Simulation summary

two hydrogen atoms substituting for one oxygen atom in a low-density amorphous InGaZnO4 model (5.53 g/cm³), mean over sites / HSE06 + transition-state theory with r2SCAN prefactors (remark: a learned potential made the glass; not checked against measurements) / log10(rate/s⁻¹) at T = 100 °C, metal-bound H hopping to another metal by the lowest-barrier path, charge 0: 1.4 / log10(rate/s⁻¹) at T = 250 °C, metal-bound H hopping to another metal by the lowest-barrier path, charge 0: 4.7 / log10(rate/s⁻¹) at T = 400 °C, metal-bound H hopping to another metal by the lowest-barrier path, charge 0: 6.5
Si(001)-2x1 with a chemisorbed Cl layer, band of the symmetric Si-Cl stretch of Cl bonded to Si (mixed with the Ge-Si stretch of Si bonded to three Cl and Ge; skeletal bend at Si bonded to three Cl and Ge; one mode per cell) at the reacting site after the step SiCl2(g) + Cl* → SiCl3* (at a surface Ge atom next to Ge), 2.4 nm² cell / DFT (PBEsol) (remark: not checked against measurements; the product may have lower forms) / out-of-plane IR intensity per cell: 19 km/mol
tetragonal Hf0.5Zr0.5O2 in P42/nmc with Gd at 6.25% and Sc at 6.25% of the cation sites and O vacancies at 3.12% of the O sites for charge neutrality, stress-free, one quasi-random Hf14Zr14Gd2Sc2O62 cell / DFT (PBEsol) (remark: the same calculation in r2SCAN+rVV10 missed its lab check; the tetragonal cell is distorted, and is tetragonal only on average) / mean static dielectric constant at fixed strain: 36.1 / smallest eigenvalue of the static εr tensor at zero strain change: 23.0 / intermediate principal component of the static permittivity tensor (clamped): 37.5 / highest principal static relative permittivity at constant strain: 47.7
amorphous 5:1:3 indium-gallium-zinc oxide, In atom (with a share of the trapped electrons; neighbours O at 2.21, 2.21, 2.22, 2.22 and 2.27 Å; nearest metal In at 2.84 Å; 2.5 Å from the defect) at an O vacancy holding one H (charge -1; as H on metal; the missing O was bonded to 3 In and 1 Zn; nearest metals In at 1.9 Å, Zn at 2.3 Å, In at 2.3 Å, In at 2.5 Å and In at 3.7 Å) / LAK on r2SCAN geometries (remark: such values missed their lab check, which had only other elements; a learned potential made the glass; it may ionize in a larger cell; metals trap two of the electrons, and in HSE06 such forms are almost never as stable as charge +1) / ¹¹⁵In C_Q: 82 MHz / quadrupole asymmetry parameter η: 0.84
monoclinic Ga2O3, Mg_{Ga}, charge 0, spin 1/2, on the Ga site with 6 O at a mean 2.00 Å, about C1 symmetry, nucleus: O with 3 Ga at 1.84 to 1.96 Å, 3.05 Å from the atom with the most spin / r2SCAN on HSE06 geometries / ¹⁷O NQCC: 4.29 MHz / ∫(ρ↑ − ρ↓) dV over the atom's Voronoi cell: 0.037 electrons
beta-Si3N4, Mg_{Si}-Va_{N}, charge -2, spin 1/2, on the N site with 3 Si at a mean 1.73 Å, about Cs symmetry, nucleus: N with 3 Si at 1.72 to 1.77 Å, 3.59 Å from the atom with the most spin, mean of 2 alike / HSE06 hybrid DFT / ¹⁴N Fermi contact hyperfine constant: 10.1 MHz / dipolar hyperfine coupling T of ¹⁴N (A∥ = A_iso + 2T): 0.86 MHz / ¹⁴N nuclear quadrupole coupling constant: -2.30 MHz / η: 0.08 / ∫(ρ↑ − ρ↓) dV over the atom's Voronoi cell: 0.017 electrons / spin-up minus spin-down s occupation in the atom's PAW sphere: 0.003 electrons
CHNH* → CNH* + H* on Co(0001) / RPBE//rev-vdW-DF2 (remark: not checked against measurements) / ΔE_rxn (species adsorbed separately): -0.10 eV
a free-standing (100) film of 6 cation layers cut from monoclinic (P21/c) HfO2, with 4 H2O taken up on each face per 27 Å² cell / r2SCAN+rVV10 (remark: not checked against measurements) / mean Bader charge on H2O at the surface with no bonds to cations: 0.00 e
Hf(NH2)Cl4* → Hf(NH2)Cl3* + Cl* on Hf/N-terminated HfN(100) / optB88-vdW//rev-vdW-DF2 (remark: this method puts whole depositions too far uphill; the program warned about an electronic state) / ΔE_rxn (species adsorbed separately): -0.42 eV
rearranged form of amorphous SiO2 with OH, then modified (added HF: 0.7 per nm²), recoil ejection of F from the surface, kick along the outward normal to the F atom, which has 1 F-Si bond to the surface and lies 1.47 Å below the highest atom, 1.45 nm² cell at 0 K, one trajectory after a recoil of 9.178 eV / r2SCAN molecular dynamics (remark: a learned potential made the glass) / ΔPE at 5.75 fs: 1.52 eV / ΔPE at 12.3 fs: 3.48 eV / ΔPE at 18.69 fs: 4.84 eV / ΔPE at 27.52 fs: 5.97 eV / ΔPE at 38.02 fs: 6.49 eV / ΔPE at 50.02 fs: 6.79 eV
gas-phase reaction Sn(CF3)Cl3 → SnCl3 + CF3 / ωB97M(2)//PBE0-D3(BJ) / BDE at 298 K: 242.6 kJ/mol
SiO2 on strained Si0.75Ge0.25(001) lattice-matched in plane to Si, Si atom (bonded to 3 O at 1.63 to 1.65 Å and 1 Si at 2.47 Å; 1.4 Å from the defect's centre; 5.9 Å into the amorphous SiO2 from the interface) at an O vacancy (charge 0; 5.6 Å into the amorphous SiO2 from the interface) in a stack / HSE06 ΔSCF (remark: atoms' shifts narrowly missed their lab check; one small model of the interface; the alloy is an ordered stand-in; the frozen core made Si's shifts 12% too large in test molecules) / ΔBE (Si 2p, same atom, with defect minus without): -0.57 eV
RuO3 adsorbed on Al-terminated RuAl(100) precovered with 16.7 O per nm², 1.07 nm² cell / optB88-vdW//rev-vdW-DF2 (remark: the same calculation in rev-vdW-DF2 missed its lab check on clean surfaces; the surface itself rearranges; the layer rearranges into a lower form than its reference; an adsorbed state may be short-lived; the layer has a lower arrangement that the search missed) / energy of adsorption (negative = exothermic): -2.98 eV / adsorption energy penalty vs. the clean surface (positive = weaker binding): 3.81 eV
layered hexagonal AlN with buckling suppressed by constraint, clamped to the wurtzite phase's (0001) plane at +1% biaxial strain / r2SCAN+rVV10 (remark: not checked against measurements) / lattice parameter a: 3.135 Å / cell parameter c: 4.338 Å
the gas-phase dissociation Mo(NtBu)Me → Mo(NtBu) + CH3 / ωB97M-V//ωB97X-D3(BJ) (remark: not checked against measurements; a ground state's spin is unsure) / bond dissociation energy at 0 K: 2.85 eV
5-fold site of α-AlF3(01-12), reaction Al* + 3 F* + 3 SiBr4(g) → Al vacancy + AlBr3(g) + 3 SiFBr3(g) at a top Al atom (originally bonded to 5 F), 1.92 nm² cell / RPBE//r2SCAN+rVV10 (remark: r2SCAN+rVV10 missed its lab check on which materials etch) / ΔE_rxn per atom removed (overall reaction): 2.46 eV
H_i point defect near the interface of a-Al2O3 on a-SiO2, 3.5 Å into the amorphous SiO2 from interface 2, bonded to 1 O at charge +1, bonded to 2 Al at charge -1 / HSE06 hybrid DFT (remark: one site in one model; this method missed its lab check) / isotropic H-1 hyperfine coupling constant of the atom with the largest spin density, charge state 0: 1453.9 MHz
D022 NbAl3 [I4/mmm] / optB88-vdW//rev-vdW-DF2 / formation enthalpy at 298 K including harmonic vibrational contributions: -0.418 eV/atom
HfF4 adsorbed on TiN(111), with a full layer of NH in the places of the next N, coverage 1.08 per nm², intact / rev-vdW-DF2 (remark: an idealized termination) / shortest bond from adsorbate Hf to surface N: 2.36 Å
Ce-doped Pca21 HfO2, 12.5% of cation sites, with (100)-layered dopants occupying adjacent cation planes in sequence, stress-free, Hf28Ce4O64 cell / HSE06 hybrid DFT (remark: not checked against measurements) / computed bandgap (counting any defect levels): 3.98 eV
lead zirconium titanium oxide (Pb2ZrTiO6) [R3m, #160], As_{Pb}, on the 3a site with 9 O neighbours at a mean 2.77 Å / DD-RSH-CAM (remark: this charge state isn't settled) / nearest-neighbor As-O distance (charge state +3): 1.74 Å / off-centre displacement of the As atom at charge +3: 1.96 Å / nearest-neighbor As-O distance (charge state +1): 1.79 Å / off-centre displacement of the As atom at charge +1: 0.63 Å / nearest-neighbor As-O distance (charge state 0): 1.78 Å / off-centre displacement of the As atom at charge 0: 0.64 Å
CoCp2 adsorbed on Ru(0001), with a full layer of H in fcc hollows, coverage 0.99 per nm², intact / vdW-DF2 (remark: not checked against measurements) / adsorption energy, defined as E(adsorbate/surface) − E(surface) − E(free adsorbate): -0.99 eV
gaseous AlH2Cp / PBE0-D3(BJ) / r_min(Al–C) from the Al center to the ligand: 2.239 Å / maximum Al-C bond length (center to ligand): 2.339 Å / Al-H coordination bond length, from central Al to ligand H: 1.589 Å / net atomic charge of the central Al (IAO analysis): 0.85 e / Bader atomic charge at the Al centre: 2.27 e
wurtzite-structure AlN with 8.33% of its cation sites occupied by In, (0001) film at +2% biaxial strain, one quasi-random Al44In4N48 cell / r2SCAN+rVV10 (remark: this method missed its lab check) / electromechanical coupling coefficient k_t²: 10.7 %
BaAlGeF [P4/nmm, #129], r2SCAN structure / r2SCAN + spin-orbit coupling / a-axis ρ₀λ figure of merit in the constant-mean-free-path approximation: 72.0 ×10⁻¹⁶ Ω m² / ρ₀λ product along c (constant mean free path approximation): 30900 ×10⁻¹⁶ Ω m² / resistivity-mean free path product ρλ in the constant-λ approximation (from the orientationally averaged conductivity): 108 ×10⁻¹⁶ Ω m²
the gas-phase reaction RuOF3 → RuOF2 + F / a collision-limit estimate on CCSD(T)//PBE0-D3(BJ) with Lindemann falloff (remark: not checked against measurements; a ground state's spin is unsure) / decadic logarithm of the maximum rate coefficient in s⁻¹ at 300 °C in 100 Pa of N2: -9.9
an O vacancy holding one H in amorphous In-Zn oxide (In:Zn = 1:3), mean over sites / DD-PBE0 (remark: a learned potential made the glass; not checked against measurements; leaves out levels buried in the valence band, so may be too shallow; some of its traps are shallow in r2SCAN, and may ionise in a larger cell) / filled KS defect level vs. CBM, q = -1: -1.22 eV
NiAl [Pm-3m], free-standing 2.23 nm thick (110) film, 11 atomic layers / r2SCAN meta-GGA / electronic density of states at the Fermi energy, N(EF): 0.429 states/(eV atom)
yttrium–iridium neutral-atom pair in isolation, lowest electronic state found / scalar-relativistic r2SCAN / energy separation of the two lowest-lying electronic configurations found at an internuclear distance of 0.35 Å: 0.31 eV / energy separation of the two lowest-lying electronic configurations found at an internuclear distance of 0.4 Å: 0.21 eV / energy separation of the two lowest-lying electronic configurations found at an internuclear distance of 0.45 Å: 0.02 eV / energy separation of the two lowest-lying electronic configurations found at an internuclear distance of 0.5 Å: 0.44 eV / energy separation of the two lowest-lying electronic configurations found at an internuclear distance of 0.6 Å: 0.23 eV / energy separation of the two lowest-lying electronic configurations found at an internuclear distance of 0.7 Å: 0.46 eV
Ir(211) with adsorbed CCC / rev-vdW-DF2 / shortest C–Ir bond length between adsorbate and surface: 1.91 Å / longest C-C bond length in the adsorbate: 1.41 Å
interstitial N at the coincidence interface of Al-terminated θ-CuAl2(001) with O-terminated α-quartz SiO2(0001), one solute atom per 1.08 nm², matched at 3:5 surface cells, rotated by 15°, SiO2 strained by 3.5% and -0.4% / DFT (PBEsol) (remark: not checked against measurements; an idealized interface, with no sites tried inside the SiO2; the partner has distorted) / E_seg at the most stable site, relative to a bulk CuAl2 interstitial site (negative = bound): -0.50 eV
gaseous Mo(CO)4(OH2), name: aquatetracarbonylmolybdenum / ωB97M-V//ωB97X-D3(BJ) / weight of C-centered 2p orbitals in the relaxed anion's excess-electron orbital: 42 % / weight of Mo-centered 4d orbitals in the relaxed anion's excess-electron orbital: 24 % / weight of O-centered 2p orbitals in the relaxed anion's excess-electron orbital: 17 % / weight of C-centered 2s orbitals in the relaxed anion's excess-electron orbital: 4 % / share of the attached electron's orbital in the relaxed anion not accounted for by the isolated atoms' occupied shells: 8 % / root-mean-square radius of the excess electron's orbital at the optimized anion geometry: 2.2 Å